Computed values

We ran r2SCAN meta-GGA on SiGe(001) covered by Ta₅B₆ and found that its interfacial energy σ is 1.69 J/m2.

We ran r2SCAN+rVV10 on RuAl(110) deposited on Al₂O₃(011̄2) (corundum structure) and found that its equilibrium interfacial distance d0 is 2.04 angstrom.

We ran r2SCAN meta-GGA on H-terminated diamond(001) covered by YB₁₂ and found that its interfacial energy σ is 2.60 J/m2.

We ran r2SCAN with hybrid band edges on the a-Ta₀.₈Si₀.₂O₂.₄–GaN interface (remark: a learned potential made the glass; this method failed a lab check: barrier for electrons) and found that its CBO (Ta₀.₈Si₀.₂O₂.₄ − GaN) is 1.344 eV.